{"compound": "MoFeAl6", "space_group": "C2/m", "system": "(010) surface, 3.6 Å film", "method": "GGA-PBEsol", "remark": "doubtful", "specific surface energy [J/m²]": 1.71}
{"compound": "wurtzite AgBr", "space_group": "P63mc", "system": "(11-20) surface, 8.7 Å film", "method": "PET-MAD-S 1.6 (machine-learned potential)", "specific surface energy [J/m²]": 0.10}
{"compound": "Sc3InN4", "space_group": "R-3m", "system": "(11-20) surface, 4.9 Å film", "method": "optB88-vdW", "remark": "doubtful: it includes the strain energy of another functional's geometry", "specific surface energy [J/m²]": 2.78}
{"compound": "Sn5SSe4", "space_group": "R-3m, #166", "system": "(11-20) slab, 8.4 Å film", "method": "PET-OMAD-S (machine-learned potential)", "specific surface energy [J/m²]": 0.29}
{"compound": "MoTiSi2", "space_group": "Pmn2_1, #31", "system": "(100) slab, 5.9 Å film", "method": "GGA-PBE", "remark": "doubtful: it includes the strain energy of another functional's geometry", "specific surface energy [J/m²]": 1.93}
{"compound": "InCuSSe", "space_group": "P3m1, #156", "system": "(11-20) slab, 4.0 Å film", "method": "GGA-PBE", "specific surface energy [J/m²]": 0.20}
{"compound": "Ga3Pt2", "space_group": "P-3m1, #164", "system": "(0001) slab, 5.2 Å film", "method": "GGA-PBE", "remark": "doubtful: it includes the strain energy of another functional's geometry", "specific surface energy [J/m²]": 0.90}
{"compound": "eta-Sn4Au", "space_group": "Ccce, #68", "system": "(001) slab, 6.5 Å film", "method": "PET-OMat-S (machine-learned potential)", "specific surface energy [J/m²]": 0.39}
{"compound": "Ga2Zn2Ba", "space_group": "P4/nmm, #129", "system": "(100) slab, 6.8 Å film", "method": "GGA-PBE", "specific surface energy [J/m²]": 0.72}
{"compound": "InAlSb2", "space_group": "R3m", "system": "(11-20) surface, 6.8 Å film", "method": "GGA-PBEsol", "remark": "doubtful: it includes the strain energy of another functional's geometry", "specific surface energy [J/m²]": 0.52}
{"compound": "D019 GaTi3", "space_group": "P6_3/mmc, #194", "system": "(0001) slab, 16.1 Å film", "method": "GGA-PBEsol", "specific surface energy [J/m²]": 2.17}
{"compound": "Ni4CoFe5", "space_group": "P2/m, #10", "system": "(110) slab, 8.5 Å film", "method": "GGA-PBEsol", "specific surface energy [J/m²]": 2.89}
{"compound": "AlGa2PAs2", "space_group": "P3m1, #156", "system": "(11-20) slab, 4.0 Å film", "method": "GGA-PBEsol", "specific surface energy [J/m²]": 0.63}
{"compound": "Zn3S2Se", "space_group": "Cc, #9", "system": "(010) slab, 11.4 Å film", "method": "PET-OMat-S (machine-learned potential)", "specific surface energy [J/m²]": 0.35}
{"compound": "NiVF", "space_group": "R3m, #160", "system": "(11-20) slab, 3.9 Å film", "method": "PET-OMAD-S (machine-learned potential)", "specific surface energy [J/m²]": 1.48}
{"compound": "NaRbClI", "space_group": "P4mm, #99", "system": "(110) slab, 9.7 Å film", "method": "SCAN", "remark": "doubtful: it includes the strain energy of another functional's geometry", "specific surface energy [J/m²]": 0.13}
{"compound": "FeNi", "space_group": "P-6m2, #187", "system": "(11-20) slab, 6.3 Å film", "method": "MACE-MPA-0 (machine-learned potential)", "specific surface energy [J/m²]": 2.53}
{"compound": "MgSr", "space_group": "Pm-3m, #221", "system": "(110) slab, 14.8 Å film", "method": "LDA", "remark": "doubtful: it includes the strain energy of another functional's geometry", "specific surface energy [J/m²]": 0.56}
{"compound": "L10 NiPd", "system": "(110) slab, 5.6 Å film", "method": "GGA-PBEsol", "specific surface energy [J/m²]": 2.12}
{"compound": "Au3CuSn4", "space_group": "C2/m", "system": "(100) surface, 11.0 Å film", "method": "GGA-PBE", "specific surface energy [J/m²]": 0.77}
{"compound": "TiO2-II", "space_group": "Pbcn", "system": "(001) surface, 9.9 Å film", "method": "Buckingham (force field)", "specific surface energy [J/m²]": 1.90, "experiment": "TiO2 (rutile, P42/mnm): mean surface energy = 2.2 J/m² (calorimetry)"}
{"compound": "galena (lead sulphide)", "space_group": "Fm-3m, #225", "system": "(110) slab, 18.8 Å film", "method": "optB86b-vdW", "remark": "doubtful: it includes the strain energy of another functional's geometry", "specific surface energy [J/m²]": 0.64}
{"compound": "ZnMgO2", "space_group": "P3m1, #156", "system": "(11-20) slab, 6.6 Å film", "method": "rigid-ion Morse (force field)", "specific surface energy [J/m²]": 1.27}
{"compound": "wurtzite cadmium telluride", "system": "(10-10) slab, 16.2 Å film", "method": "SevenNet-0+D3(BJ) (machine-learned potential)", "specific surface energy [J/m²]": 0.31}